DFT results

formula, space group, case, expt., functional, result
Ti3Co4Ag, R-3m, -, -, r²SCAN, elastic constant C33 285.2 GPa; elastic constant C44 45.52 GPa; Poisson's ratio (Hill average) 0.375; longitudinal speed of sound in a polycrystal 5.759 km/s; transverse speed of sound in a polycrystal 2.578 km/s; elastic Debye temperature 369.8 K
cinnabar (mercury sulfide), P3_221, +1.5% equibiaxial strain in (11-20), "unstrained HgS (cinnabar, P3121): density = 8.1 g/cm³; unstrained HgS (α, cinnabar, P3121): a = 4.149, c = 9.495 Å", HSE06+D3, lattice constant c 9.763 Å; density 7.424 g/cm³; mean distance to the nearest neighbour 2.363 Å; shortest distance from Hg to its first shell of neighbours 2.363 Å; longest distance from Hg to its first shell of neighbours 2.364 Å; strain normal to the (11-20) plane -0.642 %